Q: What does DFT (LDA) give for substitutional bismuth on the antimony site (BiSb) (next to 2 Y and 4 Zr) in Sb3Y2Zr [I4/mmm, No. 139] (on 1 of 15 sublattice sites) (remark: doubtful: it includes the strain energy of another functional's geometry)?
A: The energy of substitution is 0.44 eV.

Task: estimate the HSE12s result for a (0001) thin film of Rh3Ta (≈11 Å thick, Rh → Ni substitution at the outermost Rh sites).
Answer: workfunction 4.63 eV

Task: estimate the r2SCAN+rVV10 result for substitutional platinum on the cobalt site (PtCo) (site 4 of 4) in Co8Nb2TaTi [P3m1, No. 156] (on 1 of 24 sublattice sites) (remark: doubtful: it includes the strain energy of another functional's geometry).
Answer: energy of substitution -0.70 eV

Task: estimate the DFT (LDA) result for a (100) thin film of Au2BiPd2 (ca. 14 Å thick, in the ordered crystal's own setting, outermost Au sites occupied by Pt) (remark: doubtful: the cells may differ in a second way, such as a distortion that only some of them made, so their differences needn't come from the stated change).
Answer: mean density of states in a window of roughly ±0.2 eV centred on E_F 0.586 states/eV per atom

Task: estimate the HSE12 result for As2CuO2Y2Zn [P-4m2, No. 115].
Answer: mean density of states in a window of roughly ±0.4 eV centred on E_F 0.132 states/eV per atom

Task: estimate the DFT-PBEsol result for Cl2Li (100) [P-1, No. 2] (film thickness 7.0 Å).
Answer: surface energy per unit area 0.08 J/m²

Q: What does DFT (LDA) give for Ba4Bi5Pb2 [P2/m, No. 10]?
A: The atomic volume is 36.6 Å3/atom.

Task: estimate the r2SCAN+D3(BJ)-ATM result for the (110) surface of TaMoO4 [I41md] (7.3 Å film).
Answer: workfunction 5.07 eV

Q: What does hybrid DFT (HSE06) give for SnGeTe2 [Cm]?
A: The theoretical largest spacing between adjacent energy levels near the Fermi level is 0.515 eV and the theoretical gap between the highest occupied and lowest unoccupied levels is 0.515 eV.

Q: What does DFT (r2SCAN) give for F6HgNaRb2 (100) [I4/m, No. 87] (film thickness 12.3 Å)?
A: The mean density of states in a window of roughly ±0.2 eV centred on E_F is 0.819 states/eV per atom.

Task: estimate the DFT-PBEsol result for a (010) thin film of GaGe3Ti2 (ca. 11 Å thick, in the ordered crystal's own setting, outermost Ti sites occupied by Hf).
Answer: workfunction 4.55 eV

Q: What does SCAN0 give for CdMg2S2Se [Cmc21, No. 36]?
A: The 50th-percentile optical transition energy is 8.407 eV.